orthorhombic ordered Cd0.8Hg0.2Te(100) surface (Imm2), 9.2 Å thick / r2SCAN / ionization potential: 5.4 eV
zinc-blende SnC(110) surface, 9.0 Å film with H-terminated surfaces / r2SCAN+D3(BJ) / computed band gap: 2.0 eV